Calculated properties

amorphous SiO2 with 4.1 OH per nm², band of the bend of OH bonded to Si (mixed with the Si-O stretch of OH bonded to Si; the 2nd highest in wavenumber of 3 such; one mode per cell) at the reacting site before the step (O)2Hf(NEtMe)2* + H2O → (O)2Hf(NEtMe)(OH)* + HNEtMe (earlier: Hf(NEtMe)4 binds at O-H and loses NEtMe as HNEtMe, then the grafted group loses NEtMe as HNEtMe to another O-H), 1.5 nm² cell by DFT (PBEsol) (remark: not checked against measurements; one small patch, and a learned potential made the glass; rough, from few k-points) -> in-plane infrared intensity I_x + I_y per cell 12 km/mol
amorphous Si₃N₄ with 4.3 NH₂/nm² and 4.3 NH/nm², band of the torsion of NH2 bonded to Si (mixed with the wag of NH2 bonded to Si; one mode per cell) at the reacting site after the step N-H* + HfCl4 → N-HfCl3* + HCl, 1.2 nm² surface cell by DFT (PBEsol) (remark: not checked against measurements; one small patch, and a learned potential made the glass; the product may have lower forms; less sure, as it couples to atoms that were held; rough, from few k-points) -> in-plane infrared intensity I_x + I_y per cell 350 km/mol